DFT results

Formula	Case	Functional	Remark	Result
ring opening of adsorbed cyclo[C(C)CHCHCHCH] to CHCHCHCHCC* on Rh(100)	-	optB88-vdW//rev-vdW-DF2	the same calculation in rev-vdW-DF2 missed its lab check	transition-state energy relative to the adsorbed reactant 0.83 eV
CH3OH* decomposition to CH3O* + H* over Ru(10-15) in the presence of coadsorbed ethylcyclopentadienyl (EtCp) at 1.8 nm⁻²	surface cell area 1.69 nm²	RPBE//rev-vdW-DF2	-	transition-state energy relative to the adsorbed reactant 0.42 eV; Ea,rev (from separately adsorbed products) 1.38 eV
surface reaction HCOOH* → HCO* + OH* on Ir(111) precovered with 1.9 (Cp)/nm²	surface cell area 1.61 nm²	RPBE//rev-vdW-DF2	the layer has a lower arrangement that the search missed; the reactant is unbound in this method, so this means little	transition-state energy relative to the adsorbed reactant 0.45 eV
CH3CH(CH3)OH* decomposition to CH3CH(CH2)OH* + H* over Mo(110) in the presence of coadsorbed ethylcyclopentadienyl (EtCp) at 2.3 nm⁻²	surface cell area 1.75 nm²	rev-vdW-DF2	this method missed its lab check on clean surfaces' barriers	transition-state energy relative to the adsorbed reactant 0.99 eV; ETS relative to the gas-phase reactant 0.37 eV